Computed values

According to LAK, orthorhombic NiRhRu2 in Pmmm, no. 47 has a theoretical VBM–CBM gap of 0.00 eV.
According to PBE+D3, 1T-tin(IV) selenide (under uniaxial strain of +1% in the [11-20] direction) has an E_strain of 0.714 meV/atom and a uniaxial stress (tension positive) of 0.845 GPa.